1. Al3 O2 Sc9 (space group P-3m1), uniaxial strain ε = -2.4% along [11-20]: PBEsol cell volume per atom 17.6 Å^3/atom